Simulation summary

crystal	space group	system	theory	remark	result
Mn2Fe3GaS8	R-3m	-	HISS	-	largest spin moment on one atom 4.440 μB
quaternary Heusler MnRhCoSn	F-43m	-	RPA@PBEsol	doubtful: it includes the strain energy of another functional's geometry	formation energy -0.36 eV per atom
Sc3Hf2NbIr6	Cmmm	-	GGA-PBEsol	-	calculated band gap 0.00 eV
Fe5PtPd4	Cmmm	-	GGA-PBEsol	-	density 11.30 g/cm³; mean distance to the nearest neighbour 2.641 Å; lattice constant a 3.777 Å; lattice constant b 18.89 Å; lattice constant c 3.706 Å; mean distance from the Pt site to its 12 nearest neighbours 2.657 Å
Pt2Zr2O	P4/mmm	-	r²SCAN	-	density of states within about 0.2 eV of the Fermi level 0.660 states/eV per atom; shear modulus (Hill average) 35.86 GPa; Young's modulus (Hill average) 101.3 GPa; elastic constant C11 309.1 GPa; elastic constant C12 142.0 GPa; elastic constant C13 130.2 GPa
B2Cl3I3	P-6	-	PBEsol+D3(BJ)	doubtful	hole mass (harmonic mean over directions) 2.554 m_e
Pb3SnS4	P-1	ordering with C2/m symmetry, 42% of pairs unlike	PET-MAD-S 1.6 (machine-learned potential)	-	volume 26.3 Å³ per atom
Cd3Hg2Zn3S8	P3m1	-	PET-MAD-S 1.6+D3(BJ) (machine-learned potential)	-	elastic constant C44 15.45 GPa; Poisson's ratio (Hill average) 0.371; longitudinal speed of sound in a polycrystal 4.068 km/s; transverse speed of sound in a polycrystal 1.843 km/s; elastic Debye temperature 217.8 K